- amorphous InGaZnO4 of low density (5.24 g/cm³), Ga atom (bonded to 4 O at 1.81 to 1.87 Å) (the higher in coupling of 2 such), defect-free, quenched sample 5: r2SCAN with semicore states (remark: such values missed their lab check; a learned potential made the glass) ⁷¹Ga quadrupole coupling constant (C_Q) 16.5 MHz
- Ga2O3 (amorphous), Ga atom (with a share of the trapped electrons; neighbours O at 1.89, 1.94 and 1.95 Å; nearest metal Ga at 2.37 Å; 3.26 Å from the defect) at interstitial H (charge -1; as a hydroxyl; nearest metals Ga at 2.4 Å, Ga at 2.7 Å, Ga at 2.8 Å, Ga at 2.9 Å and Ga at 3.1 Å): r2SCAN meta-GGA (remark: such values missed their lab check; a learned potential made the glass; metals trap two of the electrons, and in HSE06 such forms are almost never as stable as charge +1; the sign means little, as η is near 1) ⁷¹Ga quadrupole coupling constant (C_Q) -22.1 MHz, ηQ 1
- amorphous Ga-Zn mixed oxide with a molar Ga-to-Zn ratio of 5:1, Ga atom (bonded to 5 O; 2.55 Å from the defect) at interstitial H (charge -1; as a hydroxyl; nearest metals Ga at 2.4 Å, Ga at 2.6 Å, Ga at 2.6 Å, Ga at 2.8 Å and Zn at 2.8 Å): HSE06 on r2SCAN geometries (remark: such values missed their lab check; a learned potential made the glass; it may ionize in a larger cell; metals trap two of the electrons, and in HSE06 such forms are almost never as stable as charge +1; includes a lasting rearrangement of the glass) ⁷¹Ga quadrupole coupling constant (C_Q) 12.4 MHz